## Ba2Ru2O7 [Fd-3m]
MS0 results
remark: doubtful: it includes the strain energy of another functional's geometry
formation energy per atom: -1.66 eV/atom

## Cr₃Se₄ [R3̄]
PBEsol results
formation energy per atom: -0.49 eV/atom

## Fe₄Ga₃Ge [R3]
MACE-MPA-0 (machine-learned potential) results
formation energy per atom: -0.09 eV/atom

## Ru₄IrNi [P3m1]
r2SCAN results
formation energy per atom: 0.05 eV/atom

## cesium tetrafluoroargentate(III) [P4/mmm]
LDA results
formation energy per atom: -1.89 eV/atom

## LaFe₂Si [P6₃/mmc]
PET-OMat-S (machine-learned potential) results
formation energy per atom: -0.35 eV/atom

## Zr₂WTi₂C₅ [R3m]
revTPSS results
remark: doubtful: it includes the strain energy of another functional's geometry
formation energy per atom: -0.79 eV/atom

## Ca2Li5Al2 [P4/mmm]
HSE06 results
remark: doubtful: it includes the strain energy of another functional's geometry
formation energy per atom: -0.01 eV/atom